{"compound": "ordered CdS0.5Se0.5", "space_group": "Cm", "system": "ordered Cm structure with 56% unlike-atom pairs", "method": "PET-OMAD-S (machine-learned potential)", "relative energy vs. the Cm ordering with 44% heteroatomic pairs [meV atom⁻¹]": -1.540}
{"compound": "ordered Ga0.5Al0.5P", "space_group": "Cm", "method": "MACE-MPA-0+D3(BJ) (machine-learned potential)", "relative energy vs. the Cm ordering with 44% heteroatomic pairs [meV atom⁻¹]": -1.335}